Sr8AuSb5 (I-4), 197Au Mössbauer spectrum by r²SCAN+rVV10 => quadrupole splitting (Au) -0.35 mm/s, field gradient Vzz (Au) -3.26 ×10²¹ V/m², field gradient's asymmetry (Au) 0.00
Sr2ZnIrO6 (I4/m), 193Ir Mössbauer spectrum by DFT (r2SCAN) => quadrupole splitting (Ir) 0.35 mm/s, field gradient Vzz (Ir) 2.24 ×10²¹ V/m², field gradient's asymmetry (Ir) 0.00
TiIrPd (No. 63), iridium-193 Mössbauer spectra by DFT (r2SCAN) => quadrupole splitting (Ir) -2.68 mm/s, field gradient Vzz (Ir) -16.5 ×10²¹ V/m², field gradient's asymmetry (Ir) 0.58
Ca8Ir2Zn (No. 8), iridium-193 Mössbauer spectra by DFT (r2SCAN) => quadrupole splitting (Ir) -1.13 mm/s, field gradient Vzz (Ir) -7.23 ×10²¹ V/m², field gradient's asymmetry (Ir) 0.28
Mg5Ag6Au (Immm), 197Au Mössbauer spectrum by DFT (r2SCAN) => quadrupole splitting (Au) 0.28 mm/s, field gradient Vzz (Au) 2.52 ×10²¹ V/m², field gradient's asymmetry (Au) 0.44
La5CoIrAu2 (Cmc21), 193Ir Mössbauer spectrum by DFT (r2SCAN) => quadrupole splitting (Ir) -1.50 mm/s, field gradient Vzz (Ir) -8.89 ×10²¹ V/m², field gradient's asymmetry (Ir) 0.77
Ba5Ag2AuO (No. 36), gold-197 Mössbauer spectra by DFT (r2SCAN) => quadrupole splitting (Au) -1.20 mm/s, field gradient Vzz (Au) -11.1 ×10²¹ V/m², field gradient's asymmetry (Au) 0.30
LaAgAuSi2 (I-4m2), 197Au Mössbauer spectrum by DFT (r2SCAN) => quadrupole splitting (Au) -1.20 mm/s, field gradient Vzz (Au) -11.3 ×10²¹ V/m², field gradient's asymmetry (Au) 0.00
AgAuIn2S4 (No. 121), gold-197 Mössbauer spectra by r²SCAN+rVV10 => quadrupole splitting (Au) -0.79 mm/s, field gradient Vzz (Au) -7.44 ×10²¹ V/m², field gradient's asymmetry (Au) 0.00
ScRhIr6 (No. 225), iridium-193 Mössbauer spectra by DFT (r2SCAN) => quadrupole splitting (Ir) 1.10 mm/s, field gradient Vzz (Ir) 6.26 ×10²¹ V/m², field gradient's asymmetry (Ir) 0.95
La2AuInSe5 (Cmc21), 197Au Mössbauer spectrum by r²SCAN+rVV10 => quadrupole splitting (Au) 4.02 mm/s, field gradient Vzz (Au) 37.3 ×10²¹ V/m², field gradient's asymmetry (Au) 0.32
Cu4AuGa (No. 59), gold-197 Mössbauer spectra by DFT (r2SCAN) => quadrupole splitting (Au) 0.70 mm/s, field gradient Vzz (Au) 6.54 ×10²¹ V/m², field gradient's asymmetry (Au) 0.30